DFT results

WMoSe2S2 in P-6m2, S vacancy
functional: r2SCAN+rVV10 with HSE06 band edges
remark: further charges may be stable
unpaired electrons (charge 0): 0.00
unpaired electrons (charge -1): 1

BaMg2P2 in P-3m1, Cr on Mg's site
functional: r2SCAN+rVV10 with HSE06 band edges
zero phonon line (electron capture at charge +1): 0.97 eV
relaxation energy (electron capture at charge +1): 0.34 eV
mean phonon energy (electron capture at charge +1): 30 meV
lower bound on the Huang Rhys factor (electron capture at charge +1): 11.6
classical barrier to nonradiative capture (electron capture at charge +1): 0.28 eV
emission peak if radiative (electron capture at charge +1): 0.62 eV